DFT results

| Compound | System | Theory | Remark | E_seg,min (from a bulk Ru interstitial site, negative if bound) [eV] |
|---|---|---|---|---|
| B at the Ru/Ti coincidence interface (Ru(0001) ∥ Ti(0001)) | solute coverage 1 atom per 1.01 nm², 16:13 coincidence cell, 13.9° rotation, Ti strained 2.2% and 2.2% | r²SCAN | not checked against measurements; an idealized interface, with no sites tried inside the Ti | -1.60 |